Computed values

Q: What does r²SCAN on r²SCAN+rVV10 geometries give for a vacuum-separated ZrO2 (100) slab containing 6 cation planes and constructed from the cubic structure (space group Fm-3m) (with 1 H2O taken up on each face per 26 Å² cell) (remark: not checked against measurements)?
A: The parent bulk phase energy with the monoclinic (P21/c) bulk set to zero is 167.6 meV per cation.

Q: What does PBEsol on r²SCAN+rVV10 geometries give for a free-standing (111) film of 2 cation layers cut from polar orthorhombic (Pca21) HfO2 (polar axis c, with 4 × (O replaced by 2 F) on each face per 45 Å² cell) (remark: not checked against measurements)?
A: The parent bulk phase energy with the monoclinic (P21/c) bulk set to zero is 60.0 meV per cation.